crystal & case & method & remark & E(+2/+1) − E_v, orthorhombic Hf0.5Zr0.5O2 [eV] \\
\hline
Hf_Si substitutional defect near the interface of Hf0.5Zr0.5O2(100) in its orthorhombic phase on amorphous SiO2 & 1.2 Å into the amorphous SiO2 from interface 2, at a site bonded to 4 O & HISS & one site in one model; a metastable level in HSE06; its rebonding leaves an atom further out short of a bond; involves a charge at which the stack's own anions bond to each other; the same calculation in HSE06 missed its lab check & 2.00 \\